First-principles data

Nb2PdGa [#123] by r2SCAN => number of electrons in occupied 4d states per Nb atom 4.3, Nb 4d-band center vs. EF (occupied states) -2.24 eV, number of electrons in occupied 4d states per Pd atom 9.1, Pd 4d-band center vs. EF (occupied states) -3.75 eV, number of electrons in occupied 4s states per Ga atom 1.1, Ga 4s-band center vs. EF (occupied states) -7.25 eV
Zr4InSnC2 [#187] by r2SCAN => free-carrier plasma frequency 3.88 eV, Fermi velocity vF (rms) 5.81 ×10⁵ m/s, ρ0λ product 19.4 ×10⁻¹⁶ Ω m², ωp,min 2.72 eV, maximum plasma energy ħω_p 4.35 eV, ρλ along the most favorable axis 15.7 ×10⁻¹⁶ Ω m²